DD-PBE0 on HSE06 geometries run on alpha-Al2O3 (R-3c), Mo on Al's site, charge 0, spin 3/2, about C3 symmetry, nucleus: Al with 6 O at 1.84 to 1.97 Å, 2.84 Å from the atom with the most spin, mean of 3 alike (remark: the isotropic part lacks core polarization) finished: a_iso(²⁷Al) = 2.69 MHz, ²⁷Al dipolar hyperfine coupling b (A_∥ = a_iso + 2b) = 0.71 MHz
HSE06 on r2SCAN geometries run on amorphous In-Ga-Zn-O (In:Ga:Zn = 2:3:1), O atom (bonded to 2 Ga; to 2 In and 1 Ga without the defect; 1.82 Å from the defect) at an O vacancy (charge +2; the missing O was bonded to 2 Ga and 1 Zn; nearest metals Ga at 1.7 Å, Ga at 2.3 Å, Zn at 2.5 Å, Ga at 3.4 Å and Zn at 3.7 Å) (remark: such values missed their lab check; a learned potential made the glass; includes a lasting rearrangement of the glass; the sign means little, as η is near 1) finished: oxygen-17 quadrupolar coupling C_Q = 6.26 MHz
r2SCAN+rVV10 run on cluster of 6 Fe atoms on Mo(110), lowest in energy among the flat-lying isomers finished: closest Fe···Fe contact within the cluster = 2.51 Å, shortest adsorbate–Mo(surface) distance = 2.41 Å, total Bader charge of the cluster = -0.33 e, net Hirshfeld spin moment of the cluster = 18.4 μB, adhesion energy relative to the free cluster frozen in its supported geometry (positive = bound) = 17.19 eV
LC-ωPBE-D3(BJ)/SMD//B3LYP-D4 run on the aqueous cleavage of the Si-H bond of Si-H at a corner of a ten-atom cage cut from silicon and capped with H, as on a (111) face (a cluster model of silicon) by water (helped by NH3), 3 further explicit waters, etchant at 1 mol/L, associative path (remark: this method missed its lab check; the change with temperature is unreliable) finished: log10 of the Eyring rate constant per bond (s⁻¹) at 80 °C and 1 M etchant = -5.7
r2SCAN meta-GGA run on amorphous Ga-Zn-O with Ga:Zn = 1:2, Ga atom (with a share of the trapped electrons; neighbours O at 1.91, 1.93 and 2.00 Å; nearest metal Zn at 2.47 Å; 1.42 Å from the defect) at an O vacancy (charge 0; the missing O was bonded to 1 Ga and 3 Zn; nearest metals Ga at 1.4 Å, Zn at 2.0 Å, Zn at 2.4 Å, Zn at 2.5 Å and Ga at 3.4 Å) (remark: such values missed their lab check; a learned potential made the glass; includes a lasting rearrangement of the glass) finished: NQCC C_Q for Ga-71 = -26.9 MHz, asymmetry parameter η of the electric field gradient tensor = 0.66
r2SCAN+rVV10 run on monoclinic ZrO2(-111) hydroxylated to 4.5 bridged OH groups/nm², N atom (bonded to 2 C and Zr; one of 2 alike) of intact adsorbed Zr(NMe2)4, at a coverage of 0.75/nm² (remark: a bond of the surface opens) finished: min. N-C bond distance = 1.44 Å, longest N-C bond distance = 1.45 Å, N–Zr bond length = 2.07 Å, height z (z = 0 at the top heavy atom of the adsorbate-free surface) = 3.4 Å
RPBE ΔSCF on r2SCAN+rVV10 geometries run on pristine (001) facet of C54-type TiSi2, surface Si atom (bonded to 2 Si and 3 Ti, and to S of the adsorbate; 0.1 Å below the adsorbate-free surface's top heavy atom) beside reacted SF4 (split into S (on Si and Ti), 3 × F (on Ti) and F (on Si and Ti)), at a coverage of 0.64/nm² (remark: its lab check passed, but had no case like this; the thin slab distorts; the surface is metastable, as it has a lower form; other products may be lower) finished: binding energy of the Si 2p3/2 photoemission line (zero at the Fermi level, calibrated using one measured line) = 99.71 eV, Si 2p3/2 CLS relative to the substrate component = 0.63 eV
r2SCAN+rVV10 run on initially clean Ag(100) after adsorption of 18.1 O atoms per nm², reaction H2O(g) → O(surface) + H2(g), surface unit cell of 1.33 nm² (remark: this method missed its lab check; a rebuilt layer, which a real surface needn't reach; the slab may be too thin) finished: average reaction energy from zero to this coverage = 1.93 eV
HSE06 ΔSCF on r2SCAN+rVV10 geometries run on bare m-HfO2(-111) surface, surface Hf atom (bonded to 6 O, and to F of the adsorbate; 1.2 Å below the adsorbate-free surface's top heavy atom) beside intact adsorbed hexafluorobutadiene, at a coverage of 0.76/nm² (remark: its lab check passed, but had no case like this; at best metastable, as a reacted form is lower; less sure for a transition metal in a compound) finished: Hf 4f7/2 CLS relative to the substrate component = 0.35 eV
HSE06 hybrid DFT run on InP, complex formed by a Si-for-In substitution and a P-on-In antisite, minimum-energy configuration at every charge state finished: (+2/+1) defect level above the top of the valence band = 0.47 eV, pressure coefficient of ε(+2/+1) − E_V = -6 meV/GPa, d[E_C − ε(+2/+1)]/dP = 95 meV/GPa
DFT (PBEsol) run on bare Ru(0001), band of the C-O stretch of O bonded to C and Ru (the lower in wavenumber of 2 such; one mode per cell) at the reacting site before the step W(CO)5* → W(CO)4* + CO* (earlier: W(CO)6 dissociates at its bond to CO), 1.0 nm² cell (remark: not checked against measurements) finished: infrared intensity I_⊥ (per cell, field perpendicular to the surface plane) = 1.7 km/mol
r2SCAN meta-GGA run on HBr/Ge(100) at a coverage of 0.8 HBr per nm² (starting from the clean p(2×2) buckled-dimer surface), recoil ejection of Br from the surface, outermost Br coordinated to 1 Ge of the surface, kicked straight out along the normal, lateral cell area 1.28 nm², 0 K (remark: this method missed its lab check on differences between elements' cohesive energies) finished: energy required to fully detach neutral Br without re-optimisation of any atomic positions = 3.32 eV